PBEsol ΔSCF on r2SCAN+rVV10 geometries run on α-cristobalite SiO2(101) slab with single (Q3) silanols at a coverage of 4.9 nm⁻², C atom (in C5H13OSi; bonded to 3 H and C; one of 2 alike) of the adsorbed product of the step O-SiMe2(NMe2)* + iPrOH → O-SiMe2(OiPr)* + HNMe2 (earlier: SiMe2(NMe2)2 binds at O-H and loses NMe2 as HNMe2), adsorption density 0.61 nm⁻² (remark: not checked against measurements; the product may have lower forms) finished: C 1s core-level shift (CLS) relative to C bonded to 3 H and C in gas-phase iPrOH, averaged over 2 such atoms = -0.19 eV
r2SCAN ΔSCF on r2SCAN+rVV10 geometries run on GaN(10-10) (clean surface), C atom (in C5HF6O2; bonded to O and 2 C) of reacted hexafluoroacetylacetone (enol) (split into C5HF6O2 (on Ga and N) and H (on N)), adsorption density 1.01 nm⁻² (remark: not checked against measurements; other products may be lower) finished: C 1s binding energy shift relative to C bonded to O and 2 C in gas-phase Hhfac (heavy-atom neighbors at 1.31, 1.36 and 1.52 Å) = -2.56 eV, initial-state part of the C 1s shift (relative to C bonded to O and 2 C in gaseous Hhfac, 1.31, 1.36 and 1.52 Å from its heavy neighbours) = -1.20 eV, final-state (screening) part of the C 1s shift (relative to C bonded to O and 2 C in gaseous Hhfac, 1.31, 1.36 and 1.52 Å from its heavy neighbours) = -1.36 eV
PBEsol ΔSCF on r2SCAN+rVV10 geometries run on β-Si3N4(0001) with 6.0 NH2 and 6.0 NH per nm², C atom (in C6H19HfN4; bonded to 3 H and N; one of 2 alike) of the adsorbed product of the step N-Hf(NEtMe)3* + N2H4 → N-Hf(NEtMe)2(NHNH2)* + HNEtMe (earlier: Hf(NEtMe)4 binds at N-H and loses NEtMe as HNEtMe), coverage 0.67 per nm² (remark: not checked against measurements; the product may have lower forms) finished: C 1s binding-energy shift relative to gas-phase Hf(NEtMe)4 (C bonded to 3 H and N), averaged over 4 atoms of this kind = -1.39 eV
PBEsol ΔSCF on r2SCAN+rVV10 geometries run on bare Cu(111), C atom (bonded to 3 H and C; one of 12 alike) of intact adsorbed Hf(OtBu)4, coverage 0.67 per nm² (remark: not checked against measurements; a charge-transfer final state, so the main line may lie higher) finished: core-level C 1s binding-energy shift (relative to C bonded to 3 H and C in gaseous Hf(OtBu)4, after adding the adsorbate-free surface's work function) = -0.45 eV
r2SCAN ΔSCF on r2SCAN+rVV10 geometries run on clean monoclinic HfO2(001) surface, C atom (bonded to 3 H and N; one of 8 alike) of intact adsorbed Hf(NMe2)4, adsorption density 0.95 nm⁻² (remark: not checked against measurements; the surface is metastable, as it has a lower form; partly dissociated, with a bond stretched by over 18%; includes a rearrangement of the slab) finished: core-level shift of C 1s, referenced to C bonded to 3 H and N in isolated Hf(NMe2)4, mean of 8 such atoms = -0.53 eV, ground-state (initial-state) contribution to the C 1s binding-energy shift relative to C bonded to 3 H and N in gaseous Hf(NMe2)4, averaged over 8 such atoms = 0.63 eV, final-state relaxation contribution to the C 1s BE shift with respect to C bonded to 3 H and N in the gas-phase tetrakis(dimethylamido)hafnium molecule, averaged over 8 such atoms = -1.16 eV
r2SCAN ΔSCF on r2SCAN+rVV10 geometries run on adsorbate-free Ru(0001), C atom (bonded to 3 H and C; one of 6 alike) of intact adsorbed SiH2(NHtBu)2, adsorption density 0.63 nm⁻² (remark: not checked against measurements; at best metastable, as a reacted form is lower) finished: core-level C 1s binding-energy shift (relative to C bonded to 3 H and C in gaseous SiH2(NHtBu)2, after adding the adsorbate-free surface's work function) = -0.38 eV, initial-state part of the C 1s shift (relative to C bonded to 3 H and C in gaseous SiH2(NHtBu)2, after adding the adsorbate-free surface's work function) = 1.09 eV, final-state (screening) part of the C 1s shift (relative to C bonded to 3 H and C in gaseous SiH2(NHtBu)2, after adding the adsorbate-free surface's work function) = -1.47 eV
r2SCAN ΔSCF on HSE06 geometries run on SiO2 layer on the 4H-SiC(11-20) surface, C atom (bonded to 3 Si at 1.77 to 1.79 Å; 2.2 Å from the defect's centre; 0.7 Å into the 4H-SiC from the interface) at a Si vacancy with added 2 H (charge -2; 2.2 Å into the 4H-SiC from the interface) in a stack (remark: atoms' shifts narrowly missed their lab check; one small model of the interface) finished: XPS binding-energy shift of C 1s from the same atom's defect-free value = -2.73 eV
HSE06 ΔSCF on r2SCAN+rVV10 geometries run on clean Si(100)-p(2×2) with buckled dimers, C atom (in C4H12NSi; bonded to 3 H and C; one of 2 alike) of reacted SiH2(NEt2)2 (split into C4H12NSi (on Si) and C4H10N (on Si)), adsorption density 0.42 nm⁻² (remark: not checked against measurements; other products may be lower) finished: core-level C 1s binding-energy shift relative to C bonded to 3 H and C in gaseous SiH2(NEt2)2 = -0.01 eV
HSE06 ΔSCF on r2SCAN+rVV10 geometries run on Ge(100)-(2×1) with two H atoms per dimer, one at each end, C atom (in CH3; bonded to 3 H, and to Ge of the surface) of the adsorbed product of the step Ge-H* + AlMe2(OiPr) → Ge-Me* + AlHMe(OiPr), adsorption density 0.78 nm⁻² (remark: not checked against measurements; the product may have lower forms) finished: C 1s XPS chemical shift vs. gas-phase DMAI (its C bonded to 3 H and Al) = -0.96 eV
PBEsol ΔSCF on r2SCAN+rVV10 geometries run on adsorbate-free Pd(111), C atom (bonded to 3 H and N; one of 8 alike) of intact adsorbed Hf(NMe2)4, adsorption density 0.95 nm⁻² (remark: not checked against measurements) finished: core-level C 1s binding-energy shift (relative to C bonded to 3 H and N in gaseous Hf(NMe2)4, a mean over 8 such atoms, after adding the adsorbate-free surface's work function) = -0.77 eV
PBEsol ΔSCF on r2SCAN+rVV10 geometries run on amorphous Ta2O5 with 4.7 OH groups/nm², C atom (bonded to 3 H and C) of intact adsorbed EtOH, adsorption density 0.79 nm⁻² (remark: not checked against measurements; one small patch, and a learned potential made the glass; the surface is metastable, as it has a lower form) finished: core-level C 1s binding-energy shift relative to C bonded to 3 H and C in gaseous EtOH = -0.87 eV
r2SCAN ΔSCF on r2SCAN+rVV10 geometries run on adsorbate-free Co(0001), C atom (in CH3; bonded to 3 H, and to 3 Co of the surface) of reacted ZnMe2 (split into CH3Zn (on Co) and CH3 (on Co)), adsorption density 1.19 nm⁻² (remark: not checked against measurements; other products may be lower) finished: ΔBE C 1s + φ (ref. C bonded to 3 H and Zn in gaseous ZnMe2, φ of the adsorbate-free surface) = -0.81 eV, initial-state part of the C 1s shift (relative to C bonded to 3 H and Zn in gaseous ZnMe2, after adding the adsorbate-free surface's work function) = 2.30 eV, final-state (screening) part of the C 1s shift (relative to C bonded to 3 H and Zn in gaseous ZnMe2, after adding the adsorbate-free surface's work function) = -3.11 eV
PBEsol ΔSCF on r2SCAN geometries run on 4H-silicon carbide, S_C-Ti_Si associate, 4H polytype, charge +2, on the C site with 4 Si at 1.89 Å and the Si site with 4 C at 1.88 to 1.89 Å, atom: C with 3 Si at 1.85 to 1.89 Å and 1 Ti at 1.97 Å, 2.0 Å from the defect (remark: such values missed their lab check) finished: C 1s core-level shift relative to the same site in the perfect crystal = 0.27 eV, C 1s core-level shift with respect to the site-averaged pristine bulk value = 0.24 eV
r2SCAN ΔSCF on r2SCAN+rVV10 geometries run on hydroxylated bixbyite Y2O3(111) surface with 3.1 bridging OH groups per nm², C atom (in C3H9Si; bonded to 3 H and Si; C-Si 1.87 Å; one of 2 alike) of reacted SiMe3Cl (split into C3H9Si (on O) and Cl (on Y)), adsorption density 0.52 nm⁻² (remark: not checked against measurements; other products may be lower) finished: C 1s binding energy shift relative to C bonded to 3 H and one Si in gas-phase SiMe3Cl = -1.94 eV, initial-state component of the C 1s core-level shift (CLS) with respect to C bonded to 3 H and Si in the free SiMe3Cl molecule = -1.00 eV, relaxation contribution to the C 1s BE shift relative to C bonded to 3 H and Si in the free SiMe3Cl molecule = -0.94 eV
r2SCAN ΔSCF on r2SCAN+rVV10 geometries run on bare wurtzite ZnO(10-10), C atom (in C4H10N; bonded to 2 H, N and C; one of 2 alike) of the adsorbed product of the step SiH2(NEt2)2 → SiH2(NEt2)* + NEt2*, coverage 0.75 per nm² (remark: not checked against measurements; the product may have lower forms) finished: ΔE_B C 1s (ref. C bonded to 2 H, N and C in gaseous BDEAS) = -0.97 eV, initial-state part of the C 1s shift (relative to C bonded to 2 H, N and C in gaseous SiH2(NEt2)2) = 0.35 eV, final-state (screening) part of the C 1s shift (relative to C bonded to 2 H, N and C in gaseous SiH2(NEt2)2) = -1.32 eV
HSE06 ΔSCF on r2SCAN+rVV10 geometries run on bare Si0.5Ge0.5(100), with buckled dimers (p(2×2)), C atom (bonded to 3 C and Ru) of intact adsorbed Ru(EtCp)2, coverage 0.82 per nm² (remark: not checked against measurements; one random arrangement of the alloy; partly dissociated, with a bond stretched by over 18%; less sure, as electrons probably drifted into a level that the hole pulls down) finished: core-level C 1s binding-energy shift (relative to C bonded to 3 C and Ru in gaseous Ru(EtCp)2) = 0.08 eV